r2SCAN run on H_i near the pseudomorphic Si0.5Ge0.5/Si(001) interface, 1.4 Å deep in Si0.5Ge0.5 (interface 1), coordination 1 Ge + 1 Si in charge state +1, 1 Si in charge state -1 (remark: one site in one model; one charge is only metastable; the same calculation in HSE06 missed its lab check) finished: E(0/-1) − EV, with EV of Si0.5Ge0.5 = -0.16 eV
HSE06 run on H interstitial at the SiO2/Si0.5Ge0.5(001) interface (Si0.5Ge0.5 strained to Si), 5.6 Å deep in the amorphous SiO2 measured from interface #1, number of bonds: 1 to O for charge +1 e, 1 to Si for charge -1 e (remark: one site in one model; one charge is only metastable; its depth differs with its charge; this method missed its lab check) finished: E(0/-1) − EV, with EV of Si0.5Ge0.5 = -0.21 eV, E_CBM(Si0.5Ge0.5) − ε(0/-1) = 0.94 eV, 0/-1 trap level above the valence band edge of amorphous SiO2 = 4.12 eV, E_CBM(a-SiO2) − ε(0/-1) = 3.35 eV
TASK run on silicon dangling bond backed by two Si and one Ge near the interface of HfO2/SiO2 on Si0.5Ge0.5(001) biaxially strained to Si, depth 0.6 Å in Si0.5Ge0.5 from interface 1, upper Si0.5Ge0.5(001)/SiO2 interface (remark: one site in one model; one charge is only metastable; the same calculation in HSE06 failed its lab check on Si and SiC) finished: E(+1/0) − EV, with EV of Si0.5Ge0.5 = -0.55 eV